Q: What does r2SCAN meta-GGA give for Au2AlFeO4 (#166)?
A: The formation energy is -1.55 eV/atom.

Task: estimate the r2SCAN meta-GGA result for Ti2VNi3 (R-3m).
Answer: formation energy -0.28 eV/atom

Q: What does PET-MAD-S 1.6 (machine-learned potential) give for Ta4N3 (I4/mmm)?
A: The formation energy is -1.04 eV/atom.

Task: estimate the HSE06 hybrid DFT result for CaAuAs (#189) (remark: doubtful: it includes the strain energy of another functional's geometry).
Answer: formation energy -0.89 eV/atom